Simulation summary

formula	system	functional	remark	quadrupole coupling C_Q of ⁶⁷Zn [MHz]
a-InGaZnO₄ (cooling rate 3 K/ps)	Zn atom (bonded to 5 O at 1.95 to 2.31 Å), pristine, quenched model 5	LAK on r2SCAN geometries	such values missed their lab check; a learned potential made the glass	-15.8